Computed values

Within optB88-vdW//rev-vdW-DF2, the elementary step Ti(CH3)Cl3(ads) + H(ads) → Ti(CH3)Cl2(ads) + HCl(ads) on C54-TiSi2(111) (Si termination) precovered with 17.6 H nm⁻² (simulation cell of 1.36 nm² in the surface plane) (remark: the same calculation in rev-vdW-DF2 missed its lab check on clean surfaces' barriers; the surface itself rearranges; the layer rearranges into a higher form than its reference, and a lower one may exist; it may split as it lands; the layer has a lower arrangement that the search missed; the barrier may be far too high, as the path may not begin at the reactant's lowest pose; the search may have missed a lower arrangement of the layer; may include a further rebuilding of the surface) is found to have an E_a relative to separately adsorbed reactants of 3.14 eV.